Calculated properties

1. Sr4ZnO5 (I4): MACE-MPA-0 (machine-learned potential) lowest optical-branch frequency at the BZ center (negative for an imaginary mode) -99.71 cm⁻¹
2. Ag2Si3 (P63/mmc): PBEsol lowest optical-branch frequency at the BZ center (negative for an imaginary mode) 22.05 cm⁻¹
3. InBPSb (P2221): PBEsol lowest optical-branch frequency at the BZ center (negative for an imaginary mode) -95.06 cm⁻¹
4. MoCo4Cu (I422): EAM (force field) lowest optical-branch frequency at the BZ center (negative for an imaginary mode) -83.12 cm⁻¹
5. NbRuCo2 (I4/mmm): SevenNet-0 (machine-learned potential) (remark: doubtful: it relaxed to a cell whose proportions differ from the given one's by over 8%) lowest optical-branch frequency at the BZ center (negative for an imaginary mode) 100.0 cm⁻¹
6. PtAuPb2 (P-3m1): LDA lowest optical-branch frequency at the BZ center (negative for an imaginary mode) 74.67 cm⁻¹
7. BaLaTi2S5 (P4/mmm): PBEsol lowest optical-branch frequency at the BZ center (negative for an imaginary mode) 51.87 cm⁻¹
8. CsK2AsO4 (I-42m): MACE-MPA-0 (machine-learned potential) lowest optical-branch frequency at the BZ center (negative for an imaginary mode) 41.43 cm⁻¹